Calculated properties

Calculations on monoclinic ordered ZrPtSTe₁.₅Se₁.₅ (Cm) with MS-PBEl (remark: doubtful: it includes the strain energy of another functional's geometry) yield a mixing enthalpy with respect to Pm ZrPtSSe₃ and Pm ZrPtSTe₃ of 25.77 meV per atom. With r²SCAN, we obtain for monoclinic ordered ZrPtSTe₂.₅Se₀.₅ (Cm) (remark: doubtful: it includes the strain energy of another functional's geometry) a mixing enthalpy with respect to Pm ZrPtSSe₃ and Pm ZrPtSTe₃ of 25.62 meV per atom.